At the r²SCAN level, Ni3RhAs8 (space group P2/m) shows an electron occupation of the 4p subshell per arsenic atom of 3.4 and an As 4p-band center vs. E_F (occupied states) of -3.72 eV. According to r²SCAN, Au3Sb (space group Pm-3m) has an electron occupation of the 5d subshell per gold atom of 9.7, an Au 5d-band center vs. E_F (occupied states) of -4.49 eV, an electron occupation of the 5s subshell per antimony atom of 1.9, a Sb 5s-band center vs. E_F (occupied states) of -9.36 eV, an electron occupation of the 5p subshell per antimony atom of 3.4 and a Sb 5p-band center vs. E_F (occupied states) of -4.25 eV.